DFT results

monoclinic Bi2Sc6SbS3 (C2/m) by DFT (LDA) -> density of states within about 0.4 eV of the Fermi level 0.551 states/eV per atom